DFT results

PBE0-D3(BJ) on r²SCAN+rVV10 geometries gives one Kr atom in amorphous SiO2 (at one cell's bottleneck, in a ring of 7 Si and 7 O atoms, centred 2.19 Å from the nearest atom of the undisturbed glass, closest contact Kr to O 2.63 Å) (remark: not checked against measurements; a learned potential made the glass) a barrier to permeation (highest point of the easiest path through the glass, relative to the free gas) of 1.73 eV and a barrier to diffusion (highest point of the easiest path through the glass, relative to the lowest site) of 1.88 eV.